Calculated properties

crystal  symmetry  case  method  remark  formation energy [eV]
PbSn₃Te₄  Cmmm, #65  neutral Te antisite on the Sn site (site 2 of 2), pure-element reservoirs, 32-atom supercell  DFT-PBEsol  doubtful  1.33